First-principles data

pristine Ru(0001), surface Ru atom (bonded to 9 Ru, and to O of the adsorbate; 0.1 Å above the adsorbate-free surface's top heavy atom) beside intact adsorbed HCOOH, areal coverage of 0.99 per square nanometer | RPBE ΔSCF on r²SCAN+rVV10 geometries (remark: at best metastable, as a reacted form is lower) | core-level Ru 3d5/2 binding energy (from the Fermi level, calibrated to one measured line) 279.85 eV | core-level Ru 3d5/2 binding-energy shift (relative to the substrate's own line) -0.15 eV
bare RuAl(110) surface, surface Ru atom (bonded to 6 Al and 4 Ru, and to I of the adsorbate; level with the adsorbate-free surface's top heavy atom; one of 6 alike) beside reacted TiI4 (split into I3Ti (on Al and Ru) and I (on Al and Ru)), areal coverage of 1.00 per square nanometer | RPBE ΔSCF on r²SCAN+rVV10 geometries (remark: its lab check passed, but had no case like this; its calibration, in a metal, may not carry over; other products may be lower) | core-level Ru 3d5/2 binding energy (from the Fermi level, calibrated to one measured line) 278.59 eV
hydroxylated (-111) face of monoclinic-phase HfO2 bearing 2.3 terminal and 2.3 bridging OH groups per square nanometer, Ru atom (in C5H5Ru; bonded to 5 C, and to 3 O and Hf of the surface) of the adsorbed product of the step O-H* + RuCp2 → O-Ru(C5H5)* + CpH, areal coverage of 0.76 per square nanometer | r²SCAN ΔSCF on r²SCAN+rVV10 geometries (remark: its lab check passed, but had no case like this; its calibration, in a metal, may not carry over; the product may have lower forms; less sure for a transition metal in a compound) | core-level Ru 3d5/2 binding energy (from the vacuum level of the adsorbate-free surface, calibrated to one measured line) 285.94 eV